Simulation summary

When a Ga atom (bonded to 4 O; 2.82 Å from the defect) at an O vacancy holding two H (charge 0; as two H on metals; the missing O was bonded to 2 In, 1 Ga and 1 Zn; nearest metals Ga at 1.7 Å, Zn at 2.0 Å, In at 2.2 Å, In at 2.6 Å and Zn at 3.3 Å) in melt-quenched amorphous InGaZnO4 (quench rate 3 K/ps) is calculated with r²SCAN (remark: not checked against measurements; a learned potential made the glass; with the core hole its sign may differ), the initial-state Ga 1s binding-energy shift (relative to its element's mean in the defect-free film) is 0.01 eV and the initial-state Ga 1s binding-energy shift (relative to the same atom without the defect) is 0.01 eV.